Calculated properties

compound  space group  experimental value  method  theoretical density [g/cc]  average nearest-neighbor distance [Å]  a-axis length [Å]  unit-cell parameter c [Å]  S-site bond length averaged over the 2 nearest neighbours [Å]
ZrS₂  P4₂/nmc, tetragonal  ZrS2 (phase not stated): density = 3.87 g/cm³ (hexagonal)  GGA-PBE  4.130  2.555  4.417  6.403  2.555